{"formula": "overall reaction WF6(g) + (3/2) N2H4(g) = W(s) + (3/2) N2(g) + 6 HF(g)", "xc": "rev-vdW-DF2", "remark": "this method missed its lab check, putting depositions too far uphill", "electronic energy of reaction [eV]": 2.44, "ΔG at 200 °C with each gas at 1 bar [eV]": -1.27, "ΔG at 300 °C with each gas at 1 bar [eV]": -1.97, "ΔG at 400 °C with each gas at 1 bar [eV]": -2.67}
{"formula": "reaction MoO2I2(g) + 4 CH3OH(g) → Mo(s) + 4 HCHO(g) + 2 H2(g) + I2(g) + 2 H2O(g)", "xc": "RPBE//rev-vdW-DF2", "remark": "this method missed its lab check, putting depositions too far uphill", "electronic energy of reaction [eV]": 5.22, "ΔG at 200 °C with each gas at 1 bar [eV]": 2.08, "ΔG at 300 °C with each gas at 1 bar [eV]": 1.57, "ΔG at 400 °C with each gas at 1 bar [eV]": 1.07}